Task: estimate the DFT-HSE06 result for sulfur adatom on a free-standing trigonal-prismatic (2H) MoTe2 monolayer (remark: such sites, shapes and spins missed their lab check).
Answer: Bader charge on S (q = -1) -0.72 e

Q: What does DFT-r2SCAN give for a S-on-Si substitution (S_{Si}) in hexagonal MoSi2 (remark: may be far off, from a poor partition)?
A: The Q_Bader(S), q = +2 is -0.89 e, the Q_Bader(S), q = +1 is -0.85 e, the Q_Bader(S), q = 0 is -0.91 e and the Q_Bader(S), q = -2 is -0.95 e.